Computed values

r2SCAN+rVV10 with HSE06 band edges run on In2Si2O7(010)/AgGaSe2(110) heterojunction, coincidence cell 2 finished: valence band step from AgGaSe2 to In2Si2O7 = -2.68 eV, conduction band step from AgGaSe2 to In2Si2O7 = 0.708 eV
r2SCAN+rVV10 with HSE06 band edges run on RbLuO2(0001)/BaSnO3(110) heterojunction finished: valence band step from BaSnO3 to RbLuO2 = 2.45 eV, conduction band step from BaSnO3 to RbLuO2 = 5.04 eV
r2SCAN+rVV10 with HSE06 band edges run on GeS(001)/HfGeO4(001) heterojunction finished: valence band step from HfGeO4 to GeS = 3.21 eV, conduction band step from HfGeO4 to GeS = -1.34 eV
r2SCAN+rVV10 with HSE06 band edges run on GaAs(110)/SrCN2(01-12) heterojunction finished: valence band step from SrCN2 to GaAs = 2.71 eV, conduction band step from SrCN2 to GaAs = -0.397 eV
r2SCAN+rVV10 with HSE06 band edges run on MgO(100)/Al5C3N(0001) heterojunction finished: valence band step from Al5C3N to MgO = -2.54 eV, conduction band step from Al5C3N to MgO = 1.85 eV
r2SCAN+rVV10 with HSE06 band edges run on BP(110)/Ga2AsP(112) [zincblende (110)] heterojunction finished: valence band step from Ga2AsP to BP = 0.0456 eV, conduction band step from Ga2AsP to BP = 0.236 eV
r2SCAN+rVV10 with HSE06 band edges run on NaNO3(0001)/Tm2O2S(0001) heterojunction (remark: 4f levels left out) finished: valence band step from Tm2O2S to NaNO3 = -2.05 eV, conduction band step from Tm2O2S to NaNO3 = -1.05 eV
r2SCAN+rVV10 with HSE06 band edges run on Bi2Se3(0001)/K2Se(111) heterojunction finished: valence band step from K2Se to Bi2Se3 = -0.894 eV, conduction band step from K2Se to Bi2Se3 = -3.63 eV
r2SCAN+rVV10 with HSE06 band edges run on orthorhombic SrZrO3(010)/BaMg2Sb2(0001) heterojunction finished: valence band step from BaMg2Sb2 to SrZrO3 = -3.70 eV, conduction band step from BaMg2Sb2 to SrZrO3 = 0.441 eV
r2SCAN+rVV10 with HSE06 band edges run on PbZrO3(100)/Bi2OS2(001) heterojunction finished: valence band step from Bi2OS2 to PbZrO3 = -0.141 eV, conduction band step from Bi2OS2 to PbZrO3 = 2.45 eV
r2SCAN+rVV10 with HSE06 band edges run on P42/mnm GeO2(100) on Fd-3m Si(100), fit 2 finished: valence band step from Si to GeO2 = -3.41 eV, conduction band step from Si to GeO2 = -0.779 eV
r2SCAN+rVV10 with HSE06 band edges run on I-42d ZnGeAs2(110) on I-42d CuInSe2(110) finished: valence band step from CuInSe2 to ZnGeAs2 = 0.376 eV, conduction band step from CuInSe2 to ZnGeAs2 = 0.656 eV
r2SCAN+rVV10 with HSE06 band edges run on TlInS2(0001)/Zn2V2O7(110) heterojunction finished: valence band step from Zn2V2O7 to TlInS2 = 3.09 eV, conduction band step from Zn2V2O7 to TlInS2 = 0.426 eV
r2SCAN+rVV10 with HSE06 band edges run on MoSe2(0001)/SnO2(101) heterojunction finished: valence band step from SnO2 to MoSe2 = 2.73 eV, conduction band step from SnO2 to MoSe2 = 1.28 eV
r2SCAN+rVV10 with HSE06 band edges run on Cmcm Ta3N5(001) on R-3m CdCl2(0001) finished: valence band step from CdCl2 to Ta3N5 = 4.07 eV, conduction band step from CdCl2 to Ta3N5 = 1.45 eV
r2SCAN+rVV10 with HSE06 band edges run on HfSe2(0001)/cubic ZrO2(111) heterojunction finished: valence band step from ZrO2 to HfSe2 = 1.64 eV, conduction band step from ZrO2 to HfSe2 = -2.36 eV
r2SCAN+rVV10 with HSE06 band edges run on ZrS2(0001)/CeO2(111) heterojunction finished: valence band step from CeO2 to ZrS2 = -0.219 eV, conduction band step from CeO2 to ZrS2 = -2.03 eV
r2SCAN+rVV10 with HSE06 band edges run on C2/m Al2O3(100) on R-3m LaCuO2(01-12) finished: valence band step from LaCuO2 to Al2O3 = -1.45 eV, conduction band step from LaCuO2 to Al2O3 = 1.37 eV
r2SCAN+rVV10 with HSE06 band edges run on Cmce Bi2TeO6(010) on Fm-3m BaO(100) finished: valence band step from BaO to Bi2TeO6 = -0.808 eV, conduction band step from BaO to Bi2TeO6 = -1.07 eV
r2SCAN+rVV10 with HSE06 band edges run on RuAl2(001)/trigonal La2O3(0001) heterojunction finished: valence band step from La2O3 to RuAl2 = 3.55 eV, conduction band step from La2O3 to RuAl2 = -1.14 eV
r2SCAN+rVV10 with HSE06 band edges run on Pnnm RuAs2(001) on R-3m Cs2O(0001) finished: valence band step from Cs2O to RuAs2 = -0.115 eV, conduction band step from Cs2O to RuAs2 = -1.38 eV
r2SCAN+rVV10 with HSE06 band edges run on Fm-3m SrTe(100) on Pmc21 AlGaN2(100) [wurtzite (11-20)] finished: valence band step from AlGaN2 to SrTe = 1.80 eV, conduction band step from AlGaN2 to SrTe = -0.387 eV
r2SCAN+rVV10 with HSE06 band edges run on ZrS2(0001)/Cu2HgSiTe4(001) heterojunction finished: valence band step from Cu2HgSiTe4 to ZrS2 = -1.06 eV, conduction band step from Cu2HgSiTe4 to ZrS2 = -0.0848 eV
r2SCAN+rVV10 with HSE06 band edges run on P-3m1 HfS2(0001) on P-3m1 Ge2As2Te5(0001) finished: valence band step from Ge2As2Te5 to HfS2 = -1.30 eV, conduction band step from Ge2As2Te5 to HfS2 = 0.0925 eV